Simulation summary

When Ge3O3(BO3)2 [P-6m2] is calculated with GGA-PBE, the crystallographic density Dx is 1.67 g/cm³, the energy relative to competing phases is 105 meV/atom and the E_coh is 5.46 eV atom⁻¹.
We ran r2SCAN+rVV10 on Hg3ScBr6 [C2/m] and found that its crystallographic density Dx is 6.25 g/cm³ and its E_coh is 2.60 eV atom⁻¹.
When CsRb2P [Fm-3m] is calculated with r²SCAN, the crystallographic density Dx is 3.74 g/cm³, the energy relative to competing phases is 26 meV/atom and the E_coh is 1.66 eV atom⁻¹.
We ran r²SCAN on Sr2CdZrO5 [Ima2] and found that its crystallographic density Dx is 5.41 g/cm³, its energy relative to competing phases is 46 meV/atom and its E_coh is 5.62 eV atom⁻¹.
When Li4SrP2 [R-3m] is calculated with LAK, the crystallographic density Dx is 2.36 g/cm³ and the energy relative to competing phases is -11 meV/atom.
We ran GGA-PBE on C15 ScAl2 and found that its crystallographic density Dx is 3.01 g/cm³, its energy relative to competing phases is -32 meV/atom, its E_coh is 4.15 eV atom⁻¹ and its D(EF) is 0.64 per eV per atom. Measurements on it find a density of 3.017 g/cm³ (X-ray density).
We ran r²SCAN on MgPtGe [Pnma] (ISPIN = 1) and found that its crystallographic density Dx is 9.51 g/cm³, its E_coh is 4.40 eV atom⁻¹ and its D(EF) is 0.289 per eV per atom.
We ran r²SCAN on Cs3TlF6 [I4/mmm] and found that its crystallographic density Dx is 4.87 g/cm³ and its E_coh is 3.52 eV atom⁻¹.
We ran r²SCAN on FeOsIr [Amm2] and found that its crystallographic density Dx is 18.04 g/cm³, its E_coh is 6.62 eV atom⁻¹ and its D(EF) is 0.644 per eV per atom.
When Cu3NbS4 [Fmm2] is calculated with r2SCAN+rVV10, the crystallographic density Dx is 4.41 g/cm³, the energy relative to competing phases is 24 meV/atom and the E_coh is 4.60 eV atom⁻¹.
We ran r²SCAN on LiNiGa2 [Fm-3m] and found that its crystallographic density Dx is 6.84 g/cm³, its energy relative to competing phases is 8 meV/atom, its E_coh is 3.36 eV atom⁻¹ and its D(EF) is 0.23 per eV per atom.
We ran r²SCAN on KGaCr2O8 [C2/m] and found that its crystallographic density Dx is 3.19 g/cm³, its energy relative to competing phases is -33 meV/atom and its E_coh is 4.75 eV atom⁻¹.
We ran GGA-PBE on β-Er2Si2O7 and found that its crystallographic density Dx is 5.81 g/cm³ and its energy relative to competing phases is -19 meV/atom. Experiment gives it a density of 5.78 g/cm³ (type C (monoclinic), powder, 293 K, pycnometer).
When perovskite CsCaH3 is calculated with r²SCAN, the crystallographic density Dx is 3.00 g/cm³ and the E_coh is 2.46 eV atom⁻¹.
We ran r²SCAN on Cs6MgSi8 [Pa-3] and found that its crystallographic density Dx is 2.79 g/cm³, its energy relative to competing phases is 14 meV/atom and its E_coh is 3.02 eV atom⁻¹.
We ran r²SCAN on LiErS2 [P63mc] and found that its crystallographic density Dx is 4.93 g/cm³ and its energy relative to competing phases is 24 meV/atom.
We ran r²SCAN on MgPdPtCu [I4/mmm] and found that its crystallographic density Dx is 11.31 g/cm³, its energy relative to competing phases is 4 meV/atom, its E_coh is 4.36 eV atom⁻¹ and its D(EF) is 0.35 per eV per atom.
We ran r2SCAN+U on Fe4F11 [P1] and found that its crystallographic density Dx is 3.28 g/cm³ and its energy relative to competing phases is 70 meV/atom.
We ran r²SCAN on LuUIr2 [Fm-3m] and found that its crystallographic density Dx is 16.98 g/cm³, its energy relative to competing phases is 120 meV/atom, its E_coh is 6.74 eV atom⁻¹ and its D(EF) is 0.68 per eV per atom.
When GdPdSi [P-6m2] is calculated with r²SCAN, the crystallographic density Dx is 8.14 g/cm³, the E_coh is 5.21 eV atom⁻¹ and the D(EF) is 0.48 per eV per atom.
When Ca2Au3Al [P63/mmc] is calculated with GGA-PBE, the crystallographic density Dx is 9.11 g/cm³, the energy relative to competing phases is 58 meV/atom, the E_coh is 3.40 eV atom⁻¹ and the D(EF) is 0.44 per eV per atom.
We ran vdW-DF-cx on PbF2 [P4/nmm] and found that its crystallographic density Dx is 8.72 g/cm³ and its energy relative to competing phases is 28 meV/atom. Experimentally, PbF2 (phase not stated) has a density of 8.24 g/cm³ (293 K, one of two values).
We ran GGA-PBE on CsH4IF4 [I-42m] and found that its crystallographic density Dx is 2.03 g/cm³, its energy relative to competing phases is 24 meV/atom and its E_coh is 3.14 eV atom⁻¹.
We ran r2SCAN+rVV10 on Mg2CoH5 [I4mm] and found that its crystallographic density Dx is 2.95 g/cm³, its energy relative to competing phases is 12 meV/atom and its E_coh is 2.84 eV atom⁻¹. As measured, Mg2CoH5 (P4/nmm) has a density of 2.82 g/cm³.